Compound & Symmetry & Case & Theory & Remark & Result \\
\hline
alpha″-Fe$_{8}$N(110) slab & - & 4 Fe termination above Fe$_{4}$N and, on the other side, Fe$_{4}$N termination above 4 Fe & r2SCAN meta-GGA & - & average surface formation energy 2.24 J m⁻²; half the trace of the mean surface stress tensor (tensile positive) 1.6 N/m \\
K2MoO3S & C2/m & (100) surface, ending in K over O, from the bulk band edges & r2SCAN meta-GGA & - & ionization potential (IP) 4.2 eV \\
tetragonal Sr$_{2}$CuGaO$_{3}$S & P4/nmm & oxygen-site fluorine, 2c lattice site at (0.25, 0.25, 0.57) in reduced coordinates & DD-RSH-CAM & further charges may be stable & transition level (−/+) above E$_{v}$ 2.85 eV; transition level (−/+) below E$_{c}$ 0.24 eV \\
alpha-spodumene (LiAlSi$_{2}$O$_{6}$) & - & silicon-site phosphorus & r²SCAN with HSE06 band edges & - & transition level (−/+) above E$_{v}$ 5.73 eV; transition level (−/+) below E$_{c}$ 1.81 eV \\
CdZnS2 & Pmc21 & (010) surface, ending in CdS over Zn & r2SCAN meta-GGA & - & surface energy γ 0.5 J m⁻² \\
tetragonal LiGeBO$_{4}$ & I$\bar{4}$ & germanium-site antimony & HSE06 hybrid DFT & further charges may be stable & transition level (−/+) above E$_{v}$ 3.98 eV; transition level (−/+) below E$_{c}$ 2.80 eV \\
Mg$_{0.889}$Zn$_{0.111}$Te & F$\bar{4}$3m & randomly substituted solid solution & r²SCAN+rVV10 & - & average volume per atom 33 Å3/atom \\
orthorhombic Li$_{2}$PdO$_{2}$ & Immm & oxygen-site chlorine, under the most favorable growth conditions for the defect & r²SCAN with HSE06 band edges & further charges may be stable & midgap formation energy 2.81 eV \\
monoclinic Ca$_{11}$Al$_{14}$O$_{32}$ & C2 & oxygen-site nitrogen, Wyckoff position 4c at (0.15, 0.55, 0.44), growth conditions giving the defect its lowest formation energy & r²SCAN with HSE06 band edges & - & defect formation energy at the valence band maximum (q = +1) 1.75 eV; defect formation energy at the valence band maximum (q = 0) 2.52 eV; defect formation energy at the valence band maximum (q = -1) 4.97 eV \\
YCuOSe & P4/nmm & self-trapped hole & r2SCAN meta-GGA & no self-trapped carrier was found & energy gain upon self-trapping 0.00 eV \\
trigonal BaTa$_{2}$O$_{6}$ & P$\bar{3}$1m & tantalum interstitial & r²SCAN with HSE06 band edges & - & zero-phonon energy for hole capture at a centre of charge +4 3.29 eV; lattice reorganization energy λ (h⁺ capture, initial q = +4) 1.11 eV; average phonon energy for hole capture in charge state +4 80 meV; classical hole capture barrier from the configuration coordinate diagram (initial charge +4) 1.06 eV; emission peak energy for radiative hole capture in charge state +4 2.17 eV; emission linewidth at 300 K for hole capture by the +4 charge state 0.73 eV \\
tetragonal Cu$_{2}$MoS$_{4}$ & I$\bar{4}$2m & - & r²SCAN+rVV10 & - & exfoliation energy 19.6 meV/Å^2; exfoliation energy E$_{exf}$ 81 meV atom⁻¹; ionization potential of the 2D sheet 5.92 eV; E$_{vac}$ − E$_{CBM}$ (monolayer) 4.55 eV \\